Calculated properties

| Compound | Symmetry | Functional | Remark | Result |
|---|---|---|---|---|
| orthorhombic CdMnTe2 (cadmium manganese telluride) | No. 47 | DFT-PBEsol | doubtful | density of states within about 0.4 eV of the Fermi energy 0.233 states/eV per atom |
| AlFe2O4 spinel | No. 227 | MS2 | - | density of states within about 0.4 eV of the Fermi energy 0.329 states/eV per atom; spin polarisation near the Fermi level -99.84 %; maximum site-projected spin moment 3.867 Bohr magnetons |